F1 Fe2 O2 [C2/c] by PET-OMat, harmonic (on a structure that the potential relaxed and DFT didn't) -> lowest optical phonon at Γ (negative if imaginary) by a learned potential -2091 cm⁻¹, highest phonon at Γ without the LO shift by a learned potential 563 cm⁻¹, lowest phonon among the waves that double the cell (negative if imaginary) by a learned potential -1813 cm⁻¹, most imaginary phonon (negative, or 0 if there is none) by a learned potential -2091 cm⁻¹, top of the phonon spectrum by a learned potential 686 cm⁻¹
InSiI5 [C2/c] by PET-MAD, harmonic, on a structure that the potential relaxed and DFT didn't -> lowest optical phonon at Γ (negative if imaginary) by a learned potential 11 cm⁻¹, highest phonon at Γ without the LO shift by a learned potential 503 cm⁻¹, lowest phonon among the waves that double the cell (negative if imaginary) by a learned potential 6 cm⁻¹, most imaginary phonon (negative, or 0 if there is none) by a learned potential 0 cm⁻¹, top of the phonon spectrum by a learned potential 503 cm⁻¹, mean phonon frequency by a learned potential 109 cm⁻¹
Cd1 Cl5 Cs2 K1 [Ima2] by PET-MAD, harmonic (on a structure that the potential relaxed and DFT didn't) -> lowest optical phonon at Γ (negative if imaginary) by a learned potential 42 cm⁻¹, highest phonon at Γ without the LO shift by a learned potential 291 cm⁻¹, lowest phonon among the waves that double the cell (negative if imaginary) by a learned potential -38 cm⁻¹, most imaginary phonon (negative, or 0 if there is none) by a learned potential -38 cm⁻¹, top of the phonon spectrum by a learned potential 291 cm⁻¹
La2Be2TiO7 [P-421m] by a learned potential, harmonic, on a structure that the potential relaxed and DFT didn't -> lowest optical phonon at Γ (negative if imaginary) by a learned potential 96 cm⁻¹, highest phonon at Γ without the LO shift by a learned potential 960 cm⁻¹, lowest phonon among the waves that double the cell (negative if imaginary) by a learned potential 70 cm⁻¹, most imaginary phonon (negative, or 0 if there is none) by a learned potential 0 cm⁻¹, top of the phonon spectrum by a learned potential 1012 cm⁻¹, mean phonon frequency by a learned potential 418 cm⁻¹